1. Ir(111) with a quarter monolayer of O adsorbed at fcc hollows in a (2×2) pattern, Ta atom (bonded to 5 N) of intact adsorbed Ta(NMe2)5, θ = 0.98 nm⁻²: PBEsol ΔSCF on r²SCAN+rVV10 geometries (remark: its lab check passed, but had no case like this; its calibration, in a metal, may not carry over; at best metastable, as a reacted form is lower; less sure for a transition metal in a compound) Fermi-referenced Ta 4f7/2 XPS binding energy calibrated to a single measured peak 23.97 eV
2. θ-TaN(0001), with a full layer of NH in the places of the next N, surface Ta atom (bonded to 6 N; 1.2 Å below the surface's top heavy atom; one of 12 alike): PBEsol ΔSCF on r²SCAN+rVV10 geometries (remark: its lab check passed, but had no case like this; an idealized termination; the slab is probably too thin, so it may be 0.4 eV off; its calibration, in a metal, may not carry over) Fermi-referenced Ta 4f7/2 XPS binding energy calibrated to a single measured peak 22.14 eV
3. bare Ta(110), surface Ta atom (bonded to 10 Ta, and to 2 Cl and Al of the adsorbate; 0.2 Å above the adsorbate-free surface's top heavy atom) beside reacted AlCl3 (split into Al (on Ta) and 3 × Cl (on Ta)), coverage 0.81 per nm²: r²SCAN ΔSCF on r²SCAN+rVV10 geometries (remark: its lab check passed, but had no case like this; other products may be lower) Fermi-referenced Ta 4f7/2 XPS binding energy calibrated to a single measured peak 22.42 eV, XPS chemical shift of Ta 4f7/2 from the substrate component 0.85 eV, initial-state part of BE(Ta 4f7/2) − BE(substrate Ta 4f7/2) 0.97 eV, relaxation contribution to the Ta 4f7/2 chemical shift with respect to the substrate peak -0.12 eV
4. SiO2(101) (α-cristobalite, single SiOH: 4.9 nm⁻²), Ta atom (bonded to 5 Cl, and to O of the surface) of intact adsorbed TaCl5, θ = 0.61 nm⁻²: HSE06 ΔSCF on r²SCAN+rVV10 geometries (remark: its lab check passed, but had no case like this; its calibration, in a metal, may not carry over; less sure for a transition metal in a compound) Ta 4f7/2 binding energy (referenced to the vacuum level of the adsorbate-free surface, calibrated to one measured line) 33.07 eV